At the PBEsol+DMFT at 600 K level, KNiO₂ [No. 12] (double counting: following, kelvin: 600) shows a magnetic-ion contribution to the states at the poorer edge of that gap of 47 %.

At the r2SCAN+rVV10 level, FeVI [No. 164] shows a mean atomic volume of 22 Å³ per atom.